Computed values

At the MACE-MPA-0 (machine-learned potential) level, ordered In0.5Al0.5ScO3 (space group R3) shows an elastic constant C44 of 80.82 GPa, a highest zone-centre vibration of the computed cell of 631.2 cm⁻¹, a Poisson's ratio (Hill average) of 0.286, a longitudinal speed of sound in a polycrystal of 7.653 km/s, a transverse speed of sound in a polycrystal of 4.193 km/s and an elastic Debye temperature of 619.1 K.

According to DFT (PBEsol), ordered In0.5Ga0.5Sb (space group P3m1) (remark: doubtful) has an elastic constant C44 of 19.59 GPa, a Poisson's ratio (Hill average) of 0.277, a Vickers hardness (empirical estimate) of 3.644 GPa, a longitudinal speed of sound in a polycrystal of 3.726 km/s, a transverse speed of sound in a polycrystal of 2.071 km/s and an elastic Debye temperature of 217.2 K.